| Crystal | Case | Method | Remark | Diameter of the largest hole left once the weakest-bound molecule is removed [angstrom] | Fraction of the surface shadowed by the molecules' van der Waals spheres | Maximum gap diameter, d_max [angstrom] | Mean z_top of the molecules above the surface [angstrom] |
|---|---|---|---|---|---|---|---|
| clean Ru(0001) | full inhibitor layer of (dimethylamino)trimethylsilane (bound by SiMe3(NMe2) → SiC5H14N* + ½ H2), 1.57 nm² supercell, coverage of 1.9 molecules/nm² | r2SCAN+rVV10 | - | 7.6 | 0.80 | 1.8 | 5.4 |
| pristine TiN(100) | full inhibitor layer of methoxytrimethylsilane (bound by SiMe3(OMe) → SiC4H11O* + ½ H2), 1.78 nm² supercell, coverage of 2.2 molecules/nm² | r2SCAN+rVV10 | its electronic state is in doubt; this layer may not form | 6.6 | 0.83 | 2.3 | 5.3 |
| amorphous SiO₂ with 4.1 OH/nm² | full inhibitor layer of phenylphosphonic acid (bound by PhPO3H2 + OH* → PC6H6O3* + H2O), 1.45 nm² supercell, coverage of 3.4 molecules/nm² | r2SCAN+rVV10 | one patch of a glass that a learned potential made; the slab has a lower form | 2.3 | 0.96 | 1.3 | 4.3 |
| clean Mo(110) | full inhibitor layer of (dimethylamino)trimethylsilane (bound by SiMe3(NMe2) → SiC5H14N* + ½ H2), 1.54 nm² supercell, coverage of 2.0 molecules/nm² | r2SCAN+rVV10 | - | 7.2 | 0.82 | 1.9 | 5.5 |